{"compound": "Li3Cr3TiO8", "space_group": "R-3m, rhombohedral", "method": "r2SCAN+U", "average volume per atom [Å3/atom]": 9.5}